{"formula": "CCHCHCHCCHCHC* dissociation into CCHCHCHC* and CHCHC* on I-precovered Rh(111) (3.0 I/nm²)", "case": "lateral cell area: 1.01 nm²", "xc": "harmonic transition-state theory on RPBE//rev-vdW-DF2", "log10 of the forward rate constant in s⁻¹ (200 °C)": 4.1, "log10 of the forward rate constant in s⁻¹ (300 °C)": 5.8, "log10 of the forward rate constant in s⁻¹ (400 °C)": 7.0, "log10 of the backward rate constant in s⁻¹ (300 °C, per site at unit coverages)": -2.4}